Calculated properties

crystal; space group; functional; remark; result
Al1 Si1 U1; P6/mmm, #191; PBE; -; volume 19.7 Å³ per atom
Br2 Hf1 O4 Tm2; Ccce, #68; PBE; 4f moments left out; net magnetic moment 0.00 μB per atom
KFe3O6·2H2O; P1, #1; r2SCAN; -; formation energy -1.35 eV per atom
Li3AlN2; Ibam; r2SCAN; -; net magnetic moment 0.00 μB per atom